Calculations on PaGe [Fm-3m] with r²SCAN yield a V/N of 24.9 A^3/atom. Calculations on InPd5Sb [P4/mmm] with GGA-PBE yield a V/N of 17.8 A^3/atom. Calculations on delafossite AlAuO2 [R-3m] with vdW-DF-cx yield a V/N of 11.2 A^3/atom. Calculations on TlAg2Zr2 [I4/mmm] with r²SCAN yield a V/N of 20.4 A^3/atom. With r²SCAN, we obtain for Li3Ni2 [I41/amd] a V/N of 13.7 A^3/atom. Calculations on Mo3Hg3Te2Se4 [P321] (without spin polarization) with r2SCAN+rVV10 yield a V/N of 23.9 A^3/atom. With r²SCAN, we obtain for Be2AuW2 [P4/mbm] a V/N of 12.6 A^3/atom. Calculations on SnZrK2Te4 [C2/c] with r2SCAN+rVV10 yield a V/N of 37.7 A^3/atom. With r2SCAN+rVV10, we obtain for SrAs [P63/mmc] a V/N of 30.5 A^3/atom. With GGA-PBE, we obtain for Ga3ReZr4 [I4/mcm] a V/N of 18.6 A^3/atom. Calculations on CuLuAs2 [P4/nmm] with r²SCAN yield a V/N of 17.9 A^3/atom. With GGA-PBE, we obtain for HfBeB [P-6m2] a V/N of 11.3 A^3/atom.